Computed values

We ran r2SCAN meta-GGA on thiospinel Ni2CoS4 [Fd-3m] and found that its states at the Fermi level is 0.39 per eV per atom.